First-principles data

[r2SCAN+rVV10] Ge(100)-p(2×2) (clean, buckled dimers), P atom (bonded to 3 H, and to Ge of the surface) of intact adsorbed PH3, adsorbate coverage of 0.78 per nm²: bond distance R(P–H) = 1.41 angstrom, distance from adsorbate P to the bonded surface Ge atom = 2.39 angstrom, vertical distance above the highest heavy atom of the adsorbate-free surface = 1.4 angstrom